Computed values

| crystal | symmetry | system | functional | result |
|---|---|---|---|---|
| La2H5 | I4_1/amd | neutral H vacancy (V_H) (12-fold site), 28-atom cell, La-rich | MACE-MPA-0 (machine-learned potential) | E_f -0.36 eV |
| In4Se3S | Pm | two-dimensional structure, 1 layer | PBE+D3(BJ) | computed bandgap energy 1.67 eV |
| GeBiSbTe4 | P2_1/m | two-dimensional structure, 2 layers | HSE06@PBE | ionization potential 4.78 eV |
| CaCdBr4 | C2/m | - | CHGNet 0.3.0+D3(BJ) (machine-learned potential) | V/N 31.3 Å³/atom |
| zinc-blende CdO(110) slab | - | 3.6 Å film | PBE+D3 | ionization potential 5.75 eV |
| Co3PdSi4 | R3 | neutral Pd on the Si site (Pd_Si) (next to 6 Co, 1 Pd and 6 Si), 32-atom cell, from the pure elements | SevenNet-0 (machine-learned potential) | E_f 0.71 eV |
| Co | - | (001) surface slab, about 14 Å thick, with Rh for the outermost Co | LDA (VWN) | net magnetization 1.22 μB per atom |
| CoNi2Si6(100) slab | Immm | 3.8 Å film | PET-OMat-S (machine-learned potential) | specific surface energy 1.38 J/m^2 |